First-principles data

Q: What does r²SCAN give for Ba3Au2Ga4 (C2/m)?
A: The N(EF) is 0.54 per eV per atom.